{"formula": "amorphous indium zinc oxide with an atomic In:Zn ratio of 5:1", "case": "O atom (bonded to 1 In and 2 Zn; 3.57 Å from the defect) at an O vacancy (charge +2; the missing O was bonded to 3 In and 1 Zn; nearest metals Zn at 2.1 Å, In at 2.4 Å, In at 2.5 Å, In at 2.6 Å and In at 3.1 Å)", "xc": "DFT-r2SCAN", "remark": "not checked against measurements; a learned potential made the glass; without the cell's charged background, about 0.2 eV higher per unit of positive charge; with the core hole its sign may differ", "initial-state O 1s core-level shift (CLS) from the mean O binding energy in the defect-free film [eV]": -0.34, "O 1s binding energy shift in the initial-state approximation, relative to the same atom without the defect [eV]": 0.16}
{"formula": "amorphous 1:3:2 indium-gallium-zinc oxide", "case": "O atom (bonded to 2 Ga and 1 Zn; to 3 Ga and 1 Zn without the defect; 2.89 Å from the defect) at interstitial H (charge +1; as a hydroxyl; nearest metals Zn at 2.2 Å, Zn at 2.4 Å, In at 2.6 Å, Zn at 2.6 Å and Ga at 2.9 Å)", "xc": "DFT-r2SCAN", "remark": "not checked against measurements; a learned potential made the glass; without the cell's charged background, about 0.2 eV higher per unit of positive charge; with the core hole its sign may differ", "initial-state O 1s core-level shift (CLS) from the mean O binding energy in the defect-free film [eV]": -0.01, "O 1s binding energy shift in the initial-state approximation, relative to the same atom without the defect [eV]": 0.22}
{"formula": "amorphous 2:3:1 indium-gallium-zinc oxide", "case": "O atom (of a hydroxyl; neighbours Ga at 2.01 Å (which has 5 O), In at 2.18 Å (6 O), In at 2.38 Å (6 O); H at 0.972 Å; 0.97 Å from the defect) at interstitial H (charge +1; as a hydroxyl; nearest metals Ga at 2.5 Å, In at 2.6 Å, In at 2.8 Å, In at 2.8 Å and In at 3.1 Å)", "xc": "DFT-r2SCAN", "remark": "not checked against measurements; a learned potential made the glass; without the cell's charged background, about 0.2 eV higher per unit of positive charge; with the core hole its sign may differ", "initial-state O 1s core-level shift (CLS) from the mean O binding energy in the defect-free film [eV]": 0.81, "O 1s binding energy shift in the initial-state approximation, relative to the same atom without the defect [eV]": 1.63}
{"formula": "amorphous 3:1:1 indium-gallium-zinc oxide", "case": "O atom (bonded to 2 In and 1 Zn; 2.44 Å from the defect) at an O vacancy with one H 2.7 Å away (charge -1; as H on metal; the missing O was bonded to 2 In and 1 Ga; the metals nearest to the vacant site are In at 1.5 Å, Ga at 1.7 Å, In at 2.9 Å, Zn at 3.2 Å and In at 3.3 Å)", "xc": "DFT-r2SCAN", "remark": "not checked against measurements; a learned potential made the glass; metals trap two of the electrons, and in HSE06 such forms are almost never as stable as charge +1; includes a lasting rearrangement of the glass; without the cell's charged background, about 0.2 eV higher per unit of positive charge; with the core hole its sign may differ", "initial-state O 1s core-level shift (CLS) from the mean O binding energy in the defect-free film [eV]": -0.55, "O 1s binding energy shift in the initial-state approximation, relative to the same atom without the defect [eV]": -0.21}
{"formula": "amorphous 5:1:6 indium-gallium-zinc oxide", "case": "O atom (bonded to 1 In and 3 Zn; 3.46 Å from the defect) at an O vacancy with one H 3.7 Å away (charge -1; as H on metal; the missing O was bonded to 2 In and 2 Zn; the metals nearest to the vacant site are Zn at 1.8 Å, In at 2.0 Å, Zn at 2.3 Å, In at 2.7 Å and In at 3.4 Å)", "xc": "DFT-r2SCAN", "remark": "not checked against measurements; a learned potential made the glass; it may ionize in a larger cell; metals trap two of the electrons, and in HSE06 such forms are almost never as stable as charge +1; without the cell's charged background, about 0.2 eV higher per unit of positive charge; with the core hole its sign may differ", "initial-state O 1s core-level shift (CLS) from the mean O binding energy in the defect-free film [eV]": -0.20, "O 1s binding energy shift in the initial-state approximation, relative to the same atom without the defect [eV]": -0.02}
{"formula": "amorphous 2:1:3 indium-gallium-zinc oxide", "case": "O atom (bonded to 4 In; 3.71 Å from the defect) at interstitial H (charge -1; as a hydroxyl; nearest metals In at 2.3 Å, In at 2.5 Å, Zn at 2.5 Å, Zn at 2.6 Å and Zn at 2.7 Å)", "xc": "DFT-r2SCAN", "remark": "not checked against measurements; a learned potential made the glass; metals trap two of the electrons, and in HSE06 such forms are almost never as stable as charge +1; without the cell's charged background, about 0.2 eV higher per unit of positive charge; with the core hole its sign may differ", "initial-state O 1s core-level shift (CLS) from the mean O binding energy in the defect-free film [eV]": 0.30, "O 1s binding energy shift in the initial-state approximation, relative to the same atom without the defect [eV]": 0.06}
{"formula": "amorphous gallium zinc oxide with an atomic Ga:Zn ratio of 1:1", "case": "O atom (bonded to 3 Ga; 2.85 Å from the defect) at an O vacancy holding one H (charge +1; as H on metal; the missing O was bonded to 2 Ga and 1 Zn; nearest metals Ga at 1.6 Å, Ga at 2.0 Å, Zn at 2.5 Å, Zn at 3.1 Å and Zn at 3.3 Å)", "xc": "DFT-r2SCAN", "remark": "not checked against measurements; a learned potential made the glass; without the cell's charged background, about 0.2 eV higher per unit of positive charge; with the core hole its sign may differ", "initial-state O 1s core-level shift (CLS) from the mean O binding energy in the defect-free film [eV]": 0.31, "O 1s binding energy shift in the initial-state approximation, relative to the same atom without the defect [eV]": 0.16}
{"formula": "amorphous indium gallium oxide with an atomic In:Ga ratio of 1:5", "case": "O atom (bonded to 3 Ga; 3.70 Å from the defect) at interstitial H (charge +1; as a hydroxyl; nearest metals Ga at 2.3 Å, Ga at 2.5 Å, Ga at 2.6 Å, Ga at 3.0 Å and Ga at 3.2 Å)", "xc": "DFT-r2SCAN", "remark": "not checked against measurements; a learned potential made the glass; without the cell's charged background, about 0.2 eV higher per unit of positive charge; with the core hole its sign may differ", "initial-state O 1s core-level shift (CLS) from the mean O binding energy in the defect-free film [eV]": -0.69, "O 1s binding energy shift in the initial-state approximation, relative to the same atom without the defect [eV]": 0.05}
{"formula": "amorphous 1:3:6 indium-gallium-zinc oxide", "case": "O atom (neighbours Zn at 1.93 Å (which has 2 O), Zn at 1.95 Å (4 O), Zn at 1.98 Å (4 O), Zn at 2.04 Å (4 O); 2.88 Å from the defect) at an O vacancy holding one H (charge -1; as H on metal; the missing O was bonded to 1 Ga and 3 Zn; nearest metals Zn at 1.5 Å, Ga at 1.7 Å, Zn at 2.0 Å, Zn at 2.3 Å and Ga at 3.4 Å)", "xc": "DFT-r2SCAN", "remark": "not checked against measurements; a learned potential made the glass; metals trap two of the electrons, and in HSE06 such forms are almost never as stable as charge +1; without the cell's charged background, about 0.2 eV higher per unit of positive charge; with the core hole its sign may differ", "initial-state O 1s core-level shift (CLS) from the mean O binding energy in the defect-free film [eV]": -0.76, "O 1s binding energy shift in the initial-state approximation, relative to the same atom without the defect [eV]": -0.60}
{"formula": "amorphous indium gallium oxide with an atomic In:Ga ratio of 3:1", "case": "O atom (bonded to 2 In and 1 Ga; to 1 In and 2 Ga without the defect; 2.43 Å from the defect) at interstitial H (charge -1; as a hydroxyl; nearest metals Ga at 2.3 Å, In at 2.6 Å, In at 2.8 Å, Ga at 3.0 Å and In at 3.3 Å)", "xc": "DFT-r2SCAN", "remark": "not checked against measurements; a learned potential made the glass; the structure isn't a minimum in HSE06; it may ionize in a larger cell; metals trap two of the electrons, and in HSE06 such forms are almost never as stable as charge +1; includes a lasting rearrangement of the glass; without the cell's charged background, about 0.2 eV higher per unit of positive charge; with the core hole its sign may differ", "initial-state O 1s core-level shift (CLS) from the mean O binding energy in the defect-free film [eV]": -0.12, "O 1s binding energy shift in the initial-state approximation, relative to the same atom without the defect [eV]": -0.27}
{"formula": "amorphous indium gallium oxide with an atomic In:Ga ratio of 1:1", "case": "O atom (bonded to 1 In and 2 Ga; 3.07 Å from the defect) at interstitial H (charge -1; as H on metal; nearest metals In at 1.7 Å, Ga at 2.7 Å, In at 2.8 Å, Ga at 2.8 Å and Ga at 3.4 Å)", "xc": "DFT-r2SCAN", "remark": "not checked against measurements; a learned potential made the glass; usually not the lowest form at this charge; without the cell's charged background, about 0.2 eV higher per unit of positive charge; with the core hole its sign may differ", "initial-state O 1s core-level shift (CLS) from the mean O binding energy in the defect-free film [eV]": 0.50, "O 1s binding energy shift in the initial-state approximation, relative to the same atom without the defect [eV]": 0.00}
{"formula": "amorphous gallium zinc oxide with an atomic Ga:Zn ratio of 5:1", "case": "O atom (bonded to 3 Ga; 3.44 Å from the defect) at an O vacancy (charge +2; the missing O was bonded to 3 Ga and 1 Zn; nearest metals Ga at 1.9 Å, Ga at 2.3 Å, Zn at 2.5 Å, Ga at 2.8 Å and Ga at 3.0 Å)", "xc": "DFT-r2SCAN", "remark": "not checked against measurements; a learned potential made the glass; includes a lasting rearrangement of the glass; without the cell's charged background, about 0.2 eV higher per unit of positive charge; with the core hole its sign may differ", "initial-state O 1s core-level shift (CLS) from the mean O binding energy in the defect-free film [eV]": 0.71, "O 1s binding energy shift in the initial-state approximation, relative to the same atom without the defect [eV]": 0.40}
{"formula": "amorphous In-Ga-Zn oxide (In:Ga:Zn = 5:1:3)", "case": "O atom (bonded to 2 In, 1 Ga and 1 Zn; 3.68 Å from the defect) at interstitial H (charge +1; as a hydroxyl; nearest metals Zn at 2.4 Å, Ga at 2.4 Å, In at 2.4 Å, In at 2.5 Å and Zn at 2.6 Å)", "xc": "DFT-r2SCAN", "remark": "not checked against measurements; a learned potential made the glass; without the cell's charged background, about 0.2 eV higher per unit of positive charge; with the core hole its sign may differ", "initial-state O 1s core-level shift (CLS) from the mean O binding energy in the defect-free film [eV]": 0.13, "O 1s binding energy shift in the initial-state approximation, relative to the same atom without the defect [eV]": 0.11}
{"formula": "amorphous In-Ga oxide (In:Ga = 2:1)", "case": "O atom (bonded to 2 In and 1 Ga; 3.24 Å from the defect) at two interstitial H from a split H2 (charge 0; as one H on metal and a hydroxyl; the metals nearest to either H are In at 1.8 Å, Ga at 2.6 Å, In at 2.7 Å, In at 2.7 Å and In at 2.8 Å)", "xc": "DFT-r2SCAN", "remark": "not checked against measurements; a learned potential made the glass; with the core hole its sign may differ", "initial-state O 1s core-level shift (CLS) from the mean O binding energy in the defect-free film [eV]": 0.65, "O 1s binding energy shift in the initial-state approximation, relative to the same atom without the defect [eV]": 0.28}
{"formula": "amorphous In-Zn oxide (In:Zn = 2:1)", "case": "O atom (bonded to 2 In and 2 Zn; 3.19 Å from the defect) at interstitial H (charge -1; as H on metal; nearest metals In at 1.8 Å, In at 1.9 Å, In at 3.0 Å, In at 3.4 Å and Zn at 3.7 Å)", "xc": "DFT-r2SCAN", "remark": "not checked against measurements; a learned potential made the glass; usually not the lowest form at this charge; includes a lasting rearrangement of the glass; without the cell's charged background, about 0.2 eV higher per unit of positive charge; with the core hole its sign may differ", "initial-state O 1s core-level shift (CLS) from the mean O binding energy in the defect-free film [eV]": 0.48, "O 1s binding energy shift in the initial-state approximation, relative to the same atom without the defect [eV]": 0.34}
{"formula": "amorphous 3:2:1 indium-gallium-zinc oxide", "case": "O atom (neighbours Ga at 1.82 Å (which has 4 O), In at 2.13 Å (6 O), In at 2.19 Å (6 O); 3.36 Å from the defect) at an O vacancy (charge +2; the missing O was bonded to 1 In and 2 Ga; nearest metals In at 2.3 Å, Ga at 2.3 Å, Ga at 2.4 Å, In at 2.9 Å and In at 3.4 Å)", "xc": "DFT-r2SCAN", "remark": "not checked against measurements; a learned potential made the glass; includes a lasting rearrangement of the glass; without the cell's charged background, about 0.2 eV higher per unit of positive charge; with the core hole its sign may differ", "initial-state O 1s core-level shift (CLS) from the mean O binding energy in the defect-free film [eV]": -0.12, "O 1s binding energy shift in the initial-state approximation, relative to the same atom without the defect [eV]": -0.86}
{"formula": "amorphous 1:1:4 indium-gallium-zinc oxide", "case": "O atom (bonded to 4 Zn; 2.21 Å from the defect) at an O vacancy (charge +2; the missing O was bonded to 1 In and 2 Zn; nearest metals Zn at 1.9 Å, Zn at 2.2 Å, Zn at 2.6 Å, In at 3.0 Å and In at 3.4 Å)", "xc": "DFT-r2SCAN", "remark": "not checked against measurements; a learned potential made the glass; without the cell's charged background, about 0.2 eV higher per unit of positive charge; with the core hole its sign may differ", "initial-state O 1s core-level shift (CLS) from the mean O binding energy in the defect-free film [eV]": 0.06, "O 1s binding energy shift in the initial-state approximation, relative to the same atom without the defect [eV]": 0.41}
{"formula": "amorphous Ga₂O₃ (a-Ga₂O₃)", "case": "O atom (bonded to 3 Ga; 3.79 Å from the defect) at interstitial H (charge +1; as a hydroxyl; nearest metals Ga at 2.4 Å, Ga at 2.5 Å, Ga at 2.8 Å, Ga at 3.0 Å and Ga at 3.1 Å)", "xc": "DFT-r2SCAN", "remark": "not checked against measurements; a learned potential made the glass; includes a lasting rearrangement of the glass; without the cell's charged background, about 0.2 eV higher per unit of positive charge; with the core hole its sign may differ", "initial-state O 1s core-level shift (CLS) from the mean O binding energy in the defect-free film [eV]": -0.69, "O 1s binding energy shift in the initial-state approximation, relative to the same atom without the defect [eV]": -0.10}
{"formula": "amorphous In-Ga-Zn oxide (In:Ga:Zn = 10:1:1)", "case": "O atom (bonded to 3 In; 1.51 Å from the defect) at interstitial H (charge +1; as a hydroxyl; nearest metals In at 2.6 Å, In at 2.6 Å, Zn at 2.7 Å, In at 2.8 Å and In at 3.3 Å)", "xc": "DFT-r2SCAN", "remark": "not checked against measurements; a learned potential made the glass; without the cell's charged background, about 0.2 eV higher per unit of positive charge; with the core hole its sign may differ", "initial-state O 1s core-level shift (CLS) from the mean O binding energy in the defect-free film [eV]": 0.14, "O 1s binding energy shift in the initial-state approximation, relative to the same atom without the defect [eV]": 0.60}
{"formula": "amorphous indium zinc oxide with an atomic In:Zn ratio of 1:1", "case": "O atom (bonded to 3 In and 1 Zn; to 4 In and 1 Zn without the defect; 3.30 Å from the defect) at an O vacancy (charge 0; the missing O was bonded to 3 In; nearest metals In at 2.0 Å, In at 2.3 Å, In at 2.6 Å, Zn at 3.2 Å and Zn at 3.3 Å)", "xc": "DFT-r2SCAN", "remark": "not checked against measurements; a learned potential made the glass; it may ionize in a larger cell; with the core hole its sign may differ", "initial-state O 1s core-level shift (CLS) from the mean O binding energy in the defect-free film [eV]": 0.33, "O 1s binding energy shift in the initial-state approximation, relative to the same atom without the defect [eV]": -0.06}
{"formula": "amorphous 2:1:1 indium-gallium-zinc oxide", "case": "O atom (neighbours Zn at 1.90 Å (which has 3 O), In at 2.11 Å (6 O), In at 2.16 Å (3 O); 2.75 Å from the defect) at an O vacancy with one H 2.3 Å away (charge -1; as H on metal; the missing O was bonded to 1 In, 1 Ga and 1 Zn; the metals nearest to the vacant site are Ga at 1.6 Å, In at 1.8 Å, Zn at 2.6 Å, Zn at 2.9 Å and Ga at 3.4 Å)", "xc": "DFT-r2SCAN", "remark": "not checked against measurements; a learned potential made the glass; metals trap two of the electrons, and in HSE06 such forms are almost never as stable as charge +1; without the cell's charged background, about 0.2 eV higher per unit of positive charge; with the core hole its sign may differ", "initial-state O 1s core-level shift (CLS) from the mean O binding energy in the defect-free film [eV]": -0.67, "O 1s binding energy shift in the initial-state approximation, relative to the same atom without the defect [eV]": -0.56}
{"formula": "amorphous indium zinc oxide with an atomic In:Zn ratio of 1:2", "case": "O atom (bonded to 5 Zn; 2.78 Å from the defect) at an O vacancy (charge 0; the missing O was bonded to 4 Zn; nearest metals Zn at 1.4 Å, Zn at 1.6 Å, Zn at 1.7 Å, Zn at 2.3 Å and Zn at 3.1 Å)", "xc": "DFT-r2SCAN", "remark": "not checked against measurements; a learned potential made the glass; with the core hole its sign may differ", "initial-state O 1s core-level shift (CLS) from the mean O binding energy in the defect-free film [eV]": 0.08, "O 1s binding energy shift in the initial-state approximation, relative to the same atom without the defect [eV]": 0.15}
{"formula": "amorphous gallium zinc oxide with an atomic Ga:Zn ratio of 1:5", "case": "O atom (bonded to 1 Ga and 3 Zn; 2.99 Å from the defect) at an O vacancy (charge +2; the missing O was bonded to 1 Ga and 3 Zn; nearest metals Zn at 2.2 Å, Zn at 2.4 Å, Zn at 2.8 Å, Ga at 2.9 Å and Ga at 3.1 Å)", "xc": "DFT-r2SCAN", "remark": "not checked against measurements; a learned potential made the glass; includes a lasting rearrangement of the glass; without the cell's charged background, about 0.2 eV higher per unit of positive charge; with the core hole its sign may differ", "initial-state O 1s core-level shift (CLS) from the mean O binding energy in the defect-free film [eV]": 0.15, "O 1s binding energy shift in the initial-state approximation, relative to the same atom without the defect [eV]": 0.10}
{"formula": "amorphous gallium zinc oxide with an atomic Ga:Zn ratio of 1:2", "case": "O atom (of a hydroxyl; neighbours Ga at 1.85 Å (which has 4 O), Zn at 2.00 Å (4 O), Zn at 2.32 Å (5 O); H at 1.002 Å; 1.0 Å from the defect) at interstitial H (charge +1; as a hydroxyl; nearest metals Zn at 2.2 Å, Ga at 2.5 Å, Zn at 2.5 Å, Zn at 2.9 Å and Ga at 3.0 Å)", "xc": "DFT-r2SCAN", "remark": "not checked against measurements; a learned potential made the glass; without the cell's charged background, about 0.2 eV higher per unit of positive charge; with the core hole its sign may differ", "initial-state O 1s core-level shift (CLS) from the mean O binding energy in the defect-free film [eV]": 0.56, "O 1s binding energy shift in the initial-state approximation, relative to the same atom without the defect [eV]": 1.22}